Task: estimate the DFT (LDA) result for Ba2RuTaO6 (#225).
Answer: volume 13 Å³/atom